Mg3Nb6O11 in P-3m1 was studied in DD-RSH-CAM with spin-orbit coupling, where its theoretical smallest vertical gap relative to the band gap Eg, both from DD-RSH-CAM equals 0.50 eV.